First-principles data

Cu2HgO4 (I41/a, No. 88), conduction-band electrons | r2SCAN + SOC (remark: The undoped crystal's own electrons and holes change the coefficient by 10 μV/K or more up to 10¹⁹ per cm³ at 600 K and up to 10²⁰ at 900 K, and the second set's often at heavier doping and lower temperature too. Those values hang on the gap, and on giving electrons and holes the same relaxation time. r2SCAN usually makes a gap too narrow. HSE06 gives these bands a gap of 1.58 eV) | highest power factor over relaxation time (300 K): 9.0 ×10¹⁰ W/(m K² s) | highest power factor over relaxation time (600 K): 20 ×10¹⁰ W/(m K² s) | highest power factor over relaxation time (900 K): 29 ×10¹⁰ W/(m K² s)
BaCaZnAs2 (Cmc21, No. 36) | r2SCAN and r2SCAN+rVV10 | static dielectric constant: 17.4